## bare ruthenium(0001), reaction Ru(EtCp)(dmpd) → C14H19Ru* + H* (by C-H scission; Ru(EtCp)(dmpd) = (2,4-dimethylpentadienyl)(ethylcyclopentadienyl)ruthenium) at a full inhibitor layer of trimethoxy(propyl)silane (bound by Si(nPr)(OMe)3 → SiC6H15O3* + ½ H2; 1.9 per nm²), 1.57 nm² cell
r2SCAN+rVV10 results
remark: not checked against measurements; a product has no bond to the surface, and might desorb
reaction energy (from the separated reactants to the adsorbed products): 0.53 eV

## reaction MoHCp(CO)3* → MoH(cyclo[CCHCHCHCH])(CO)3* + H* on Mo(110)
rev-vdW-DF2 results
remark: this method puts whole depositions too far uphill
reaction energy (each species adsorbed separately): -0.04 eV

## a-InGaZnO4 model prepared by cooling at 3 K/ps, O atom (bonded to 2 In, 1 Ga and 1 Zn at 1.85 to 2.26 Å), defect-free, quenched sample 1
r2SCAN with semicore states results
remark: such values missed their lab check; a learned potential made the glass
quadrupole coupling C_Q of ¹⁷O: -3.87 MHz

## monoclinic tungsten arsenide W2As3 [#12], r2SCAN structure, axes b < c < a
LAK + Boltzmann transport with a constant mean free path results
remark: the same calculation in r2SCAN missed its lab check; a component's sign depends on the scattering that is assumed
ordinary weak-field Hall coefficient at 295 K (negative if electron-like) (averaged over directions): 0.008 ×10⁻¹⁰ m³/C

## gas-phase dissociative ionization e⁻ + Ir(allyl)2 → Ir(allyl) + allyl⁺ + 2 e⁻
PBE0-D3(BJ)//ωB97X-D3(BJ) results
remark: not checked against measurements
thermochemical threshold energy at 0 K: 11.82 eV

## W(001)/Hf0.5Zr0.5O2 (orthorhombic)/W(001) + 6.0 O/nm², O atom (bonded to 2 Hf at 2.06 to 2.21 Å and 2 Zr at 2.22 to 2.66 Å; 2.1 Å from the defect's centre; 4.0 Å into the orthorhombic Hf0.5Zr0.5O2 from the electrode's outer plane that the polarization points away from) at an O vacancy (3.9 Å into the orthorhombic Hf0.5Zr0.5O2 from the electrode's outer plane that the polarization points away from) in a stack
r²SCAN results
remark: one small model of the interface; the stack has a lower, rebuilt form; includes a wider rearrangement of the stack
Bader charge of O (ground state): -1.38 e
gain of electrons on the atom with a core hole (in the bands within about 1 eV of the Fermi level): 0.00

## B-O bond-breaking reaction in wet etching of borosilicate glass (modeled as a B(OH)2-OSi(OH)3 cluster) by aqueous HCl, 3 further explicit waters, etchant at 1 mol/L, its parts already together, associative path
ωB97M-V/SMD//B3LYP-D4 results
remark: this method missed its lab check
Gibbs energy barrier at 25 °C (largest rise from the reactants or any minimum reached first): 91.3 kJ/mol
log10 of the Eyring rate per bond in s⁻¹ (25 °C, 1 mol/L of preassociated etchant): -3.2

## Σ = 19 (116)[1-10] symmetrical tilt GB in fcc Rh
RPBE results
remark: not checked against measurements
work of separation: 3.33 J/m²